Task: estimate the vdW-DF3-opt2 result for As2Se3 (C2/m) (uniaxial ε_[100] = +3%, ε⊥ = 0).
Answer: theoretical minimum direct energy gap 0.663 eV
In experiments on unstrained As2Se3 (phase not stated), the smallest direct gap is 2.2 eV (single crystal, optical absorption and photoconduction).

Task: estimate the DFT (r2SCAN) result for LiInS2 (R-3m) (remark: doubtful).
Answer: harmonic mean of the directional hole effective masses 0.722 m_0

Task: estimate the DFT (PBEsol) result for LuCoH6 (R-3m) (biaxial ε∥ = +2.25%, (0001) plane).
Answer: average volume per atom 7 A^3/atom

Q: What does DFT (PBEsol) give for W3RuCN (C2) (remark: doubtful: it relaxed to a cell whose proportions differ from the given one's by over 8%)?
A: The DOS within ~0.4 eV of EF is 0.570 states/eV per atom and the highest Gamma-point phonon wavenumber of the calculated cell is 795.5 cm-1.

Task: estimate the DFT (r2SCAN) result for Ge5Se4Te (Immm).
Answer: average volume per atom 23 A^3/atom

Q: What does DFT (r2SCAN) give for Sc6Bi2SbS3 (C2/m) (-0.8% axial strain in the [010] direction)?
A: The average volume per atom is 22 A^3/atom.

Q: What does DFT (r2SCAN) give for LiYC (F-43m)?
A: The mass density is 3.916 g cm⁻³, the mean NN distance is 2.458 Å, the unit-cell edge length a is 5.677 Å and the average distance from the Y site to its 4 nearest neighbors is 2.458 Å.

Task: estimate the hybrid DFT (HSE06) result for PdAgO2 (P63/mmc).
Answer: average volume per atom 14 A^3/atom

Task: estimate the rVV10 result for PdPbS4 (C2/m).
Answer: frequency of the lowest Γ-point optical mode (negative values denote imaginary frequencies) 76.05 cm-1

Task: estimate the hybrid DFT (HSE06) result for Ti2Ru2C3N (Cmmm) (lattice parameters set to Ti2Nb2C3N values).
Answer: theoretical bandgap energy 0.0 eV

Task: estimate the RPA@r2SCAN result for Hf2MoNi (P4/mmm).
Answer: ΔEf -0.2 eV/atom

Q: What does MS1 give for CuZnHgBTe4 (I-4)?
A: The theoretical minimum direct energy gap is 0.454 eV.